Simulation summary

Crystal & Space group & System & Functional & Remark & net magnetization [μB per atom] & experimental value \\
\hline
tetragonal MnCuK$_{2}$F$_{6}$ & P4mm, no. 99 & - & r2SCAN & - & 0.00 & - \\
orthorhombic Fe$_{2}$MgK$_{3}$F$_{9}$ & Cmmm, no. 65 & - & r2SCAN & - & 0.00 & - \\
hcp Co & P6$_{3}$/mmc, no. 194 & - & PW91 & - & 1.54 & saturation moment per atom 1.72 μB (bulk) \\
Mo2IrCo & P3m1 & - & PBEsol & - & 0.15 & - \\
hexagonal TlInCo$_{4}$ & P$\bar{6}$m2, no. 187 & pressure: 6 GPa & PBE & - & 0.67 & - \\
VSi3 & Pm-3n & - & PBEsol & - & 0.31 & - \\
tetragonal FeMn$_{2}$CSn & P4/mmm, no. 123 & +3% axial strain along [100] at fixed cross-section & PBE & - & 0.80 & - \\
Cr6CoCu & P-6m2 & - & WC & - & 0.11 & - \\
WVTe4 & - & sheet & PBEsol & - & 0.08 & - \\
PdNi & P-3m1 & - & r2SCAN & - & 0.54 & - \\
orthorhombic Cr$_{3}$HfN$_{4}$ & Cmmm, no. 65 & same cell size and shape as HfTi$_{3}$N$_{4}$ & PBE & - & 1.05 & - \\
rhombohedral AuCuO$_{2}$ & R$\bar{3}$m, no. 166 & pressure: 8 GPa & PBEsol & doubtful: the run may have ended in a false, metastable or unconverged electronic or spin state & 0.00 & - \\
cubic Ni$_{9}$Fe$_{12}$V$_{2}$B$_{6}$ & Fm$\bar{3}$m, no. 225 & - & PBE & - & 0.62 & - \\
trigonal SnZnCu$_{2}$O$_{4}$ & P$\bar{3}$m1, no. 164 & -1.6% equibiaxial strain in (0001) & PBEsol & doubtful & 0.07 & - \\
EuBaTi2O6 & P4/mmm & - & PBEsol & - & 0.68 & - \\
Co3Ir & P4/mmm & - & PBEsol & doubtful & 1.07 & - \\
orthorhombic NiFe$_{7}$B$_{4}$ & Amm2, no. 38 & pressure: 10 GPa & r2SCAN & - & 1.32 & - \\
monoclinic V$_{2}$K$_{2}$O$_{3}$F$_{2}$ & C2/m, no. 12 & - & PBE+U & - & 0.00 & - \\
orthorhombic NiTl$_{2}$F$_{5}$ & Cmcm, no. 63 & - & r2SCAN & - & 0.00 & - \\
tetragonal Ni$_{6}$CoMn & P4/mmm, no. 123 & - & vdW-DF-C09 & - & 1.07 & - \\
tetragonal NiCoHfSi$_{2}$ & I$\bar{4}$m2, no. 119 & - & PBE & - & 0.10 & - \\
rhombohedral MoV$_{2}$TaSe$_{6}$ & R3, no. 146 & +1.5% equibiaxial strain in (0001) & PBE & doubtful: the smearing may have much effect on the result & 0.28 & - \\
hexagonal Sn$_{2}$V & P6$_{4}$22, no. 181 & +3.6% strain applied along the [0001] axis & PW91 & - & 0.23 & - \\
cubic Mn$_{2}$CsF$_{6}$ & Fd$\bar{3}$m, no. 227 & - & r2SCAN & - & 1.00 & - \\
rocksalt GdS & - & +1.5% equibiaxial strain in (11$\bar{2}$0) & PBEsol & - & 0.00 & - \\
Ni2Co3Al3 & P4mm & - & PBE & - & 0.42 & - \\
tetragonal PbFe$_{2}$BaO$_{6}$ & P4/mmm, no. 123 & -2.4% equibiaxial strain in (001) & PBE & - & 0.69 & - \\
rhombohedral FeCrO$_{3}$ & R$\bar{3}$, no. 148 & -2.4% strain applied along the [0001] axis & PBE & - & 0.40 & - \\
rhombohedral Ni$_{3}$Au & R$\bar{3}$m, no. 166 & same cell size and shape as AuCu$_{3}$ & WC & - & 0.45 & unstrained Ni0.75Au0.25 (alloy, Fm-3m): saturation moment per atom 0.32 μB (quenched solid solution, from saturation magnetisation extrapolated to 0 K) \\
tetragonal PtCo$_{2}$Fe$_{3}$ & P4/mmm, no. 123 & - & PBEsol & - & 1.94 & - \\
tetragonal MnFeSbO$_{6}$ & P4$_{2}$nm, no. 102 & - & r2SCAN & - & 0.89 & - \\
cubic Fe$_{3}$O$_{4}$ & Fd$\bar{3}$m, no. 227 & +0.8% equibiaxial strain in (110) & TPSS & not the ground state & 0.86 & unstrained Fe3O4 (Fd-3m): saturation moment per atom 0.586 μB (approximate) \\